With PBE+D3, we obtain for orthorhombic Sr₂CdP₂ [Ibam] an electron effective mass of 0.93 m₀.
Calculations on a 2D slab of ordered AlSe₀.₅S₀.₅ with PBE+D3(BJ) (remark: doubtful) yield an electron effective mass of 0.55 m₀.
With DFT-PBE, we obtain for orthorhombic Cs₃K₃O₂Br₂ [Fmmm] an electron effective mass of 0.35 m₀.
With DFT-PBEsol, we obtain for rhombohedral NaYF₄ [R3̄m] an electron effective mass of 0.57 m₀.
With PBE+D3(BJ), we obtain for 8H-SiC [P6₃mc] an electron effective mass of 0.38 m₀. Experiment gives SiC (α, P63mc) an electron mass of 0.6 m_e (averaged effective mass).
Calculations on monoclinic TaVS₅ [P2₁/m] with DFT-PBEsol yield an electron effective mass of 1.48 m₀.
With DFT-PBEsol, we obtain for cubic PbZrO₃ [Pm3̄m] an electron effective mass of 0.26 m₀.
With DFT (LDA), we obtain for rhombohedral ordered Ge₁.₅Si₁.₅N₄ [R3] an electron effective mass of 0.37 m₀.